Calculated properties

Crystal & Space group & Method & Result \\
\hline
C15H12Br2O3 & P-1 & r2SCAN+rVV10 & nearest neighbours (C–H) 1.08 Å; nearest neighbours (C–O) 1.23 Å; nearest neighbours (C–C) 1.38 Å; nearest neighbours (C–Br) 1.89 Å \\
Ni$_8$PdPt$_6$ & C2/m & r2SCAN & nearest neighbours (Ni–Pt) 2.52 Å; nearest neighbours (Ni–Pd) 2.64 Å \\
NiGe & P4/nmm & r2SCAN & nearest neighbours (Ni–Ge) 2.34 Å \\
MgAu5Zn & P4/mmm & r2SCAN & nearest neighbours (Au–Zn) 2.63 Å; nearest neighbours (Mg–Au) 2.90 Å \\
Ce8FeS17 & C2/m & r2SCAN & nearest neighbours (Fe–S) 2.35 Å; nearest neighbours (Ce–S) 2.75 Å \\
PtAu2Zn3 & C2/c & r2SCAN & nearest neighbours (Pt–Zn) 2.58 Å; nearest neighbours (Au–Zn) 2.65 Å \\
In$_8$La$_2$Mn & P4/mmm & r2SCAN & nearest neighbours (Mn–In) 2.84 Å; nearest neighbours (In–In) 3.04 Å; nearest neighbours (La–In) 3.33 Å \\
TlSrCdBr5 & C2/c & r2SCAN+rVV10 & nearest neighbours (Cd–Br) 2.60 Å; nearest neighbours (Sr–Br) 2.93 Å; nearest neighbours (Tl–Br) 3.17 Å \\
F$_6$H$_4$O$_4$PSb & C2/c & r2SCAN+rVV10 & nearest neighbours (H–O) 0.98 Å; nearest neighbours (P–O) 1.54 Å; nearest neighbours (H–F) 1.67 Å; nearest neighbours (Sb–F) 1.89 Å \\
YIrCuSi2 & I-4m2 & r2SCAN & nearest neighbours (Si–Si) 2.38 Å; nearest neighbours (Cu–Si) 2.39 Å; nearest neighbours (Ir–Si) 2.39 Å; nearest neighbours (Y–Si) 3.09 Å \\
As$_4$CuZr$_2$ & P$\bar{4}$m2 & r2SCAN & nearest neighbours (Cu–As) 2.39 Å; nearest neighbours (As–As) 2.66 Å; nearest neighbours (Zr–As) 2.83 Å \\
BaRh4B4 & P42/n & r2SCAN & nearest neighbours (B–B) 1.89 Å; nearest neighbours (Rh–B) 2.13 Å; nearest neighbours (Ba–B) 3.01 Å \\
La$_2$Ni$_5$Zn$_5$ & Pmmm & r2SCAN & nearest neighbours (Ni–Zn) 2.47 Å; nearest neighbours (Zn–Zn) 2.53 Å; nearest neighbours (La–Zn) 2.96 Å \\
Na$_2$NbO$_6$U & P4mm & r2SCAN+U & nearest neighbours (Nb–O) 1.80 Å; nearest neighbours (U–O) 2.11 Å; nearest neighbours (Na–O) 2.55 Å \\
CaLaCu2O5 & P4/mmm & r2SCAN & nearest neighbours (Cu–O) 1.91 Å; nearest neighbours (Ca–O) 2.46 Å; nearest neighbours (La–O) 2.71 Å \\
ScCu8 & I4/mmm & r2SCAN & nearest neighbours (Cu–Cu) 2.47 Å; nearest neighbours (Sc–Cu) 2.63 Å \\